DFT results

Calculations on CO2-V (compare: structure) with LDA yield a calculated Eg (LDA) of 7.60 eV.
Calculations on ZrNb2Fe4Co (space group #160) (compare: mixture) with LDA yield a calculated Eg (LDA) of 0.00 eV.
With LDA, we obtain for Nb2Tc (space group #139) (compare: elements) a calculated Eg (LDA) of 0.00 eV.
Calculations on Ca2YSe (space group #129) (compare: mixture) with LDA yield a calculated Eg (LDA) of 0.00 eV.
With LDA, we obtain for Ti5B8N (space group R-3m) (compare: mixture) a calculated Eg (LDA) of 0.00 eV.